compound; space group; case; functional; result
Ni3PtO2(BO3)2; C2/m; T = 300 K; r2SCAN+U; "median speed (heat carriers along the worst direction) 2.6 km/s; median lifetime (heat carriers along the worst direction) 44 ps"
alpha-LaB3O6; -; T = 600 K; DFT (r2SCAN); "median speed (heat carriers along the best direction) 3.2 km/s; median lifetime (heat carriers along the best direction) 0.57 ps"
diaspore (AlO(OH)); Pnma; at 300 K; DFT (r2SCAN); "median speed (heat carriers along the worst direction) 3.8 km/s; median lifetime (heat carriers along the worst direction) 5.8 ps"
barium phosphide BaP3; C2/m; T = 600 K; DFT (r2SCAN); "median speed (heat carriers along the worst direction) 1.8 km/s; median lifetime (heat carriers along the worst direction) 9.7 ps"
Nd3AgSiS7; P63; T = 600 K; DFT (r2SCAN); "median speed (heat carriers along the worst direction) 1.6 km/s; median lifetime (heat carriers along the worst direction) 7.6 ps"
GaTeS3; P21/c; at 300 K; r2SCAN+rVV10; "median speed (heat carriers along the worst direction) 1.1 km/s; median lifetime (heat carriers along the worst direction) 8.1 ps"
BaB2C2; I4/mcm; T = 300 K; DFT (r2SCAN); "median speed (heat carriers along the worst direction) 2.7 km/s; median lifetime (heat carriers along the worst direction) 46 ps"
manganese thorium telluride MnThTe3; Cmcm; T = 300 K; r2SCAN+rVV10; "median speed (heat carriers along the worst direction) 1.0 km/s; median lifetime (heat carriers along the worst direction) 10 ps"
Gd2O2Te; I4/mmm; at 300 K; DFT (r2SCAN); "median speed (heat carriers along the worst direction) 1.9 km/s; median lifetime (heat carriers along the worst direction) 16 ps"
praseodymium tin sulfide Pr2SnS5; Pbam; T = 300 K; DFT (r2SCAN); "median speed (heat carriers along the worst direction) 1.7 km/s; median lifetime (heat carriers along the worst direction) 5.2 ps"
epsilon-Ag2V4O11; -; T = 300 K; DFT (r2SCAN); "median speed (heat carriers along the worst direction) 1.4 km/s; median lifetime (heat carriers along the worst direction) 3.4 ps"
Al4SiO8; C2/m; at 600 K; DFT (r2SCAN); "median speed (heat carriers along the best direction) 4.1 km/s; median lifetime (heat carriers along the best direction) 2.1 ps"